W5Mo11 [#6] by DFT-r2SCAN => states at the Fermi level per eV per atom of its element (W 5d) 0.40, states at the Fermi level per eV per atom of its element (Mo 4d) 0.49
La4SiTe3 [#13] by r2SCAN+rVV10 => band centre from the Fermi level (filled shells, Te 5s) -11.99 eV, electrons per atom (filled shells, Te 5p) 4.4, band centre from the Fermi level (filled shells, Te 5p) -3.72 eV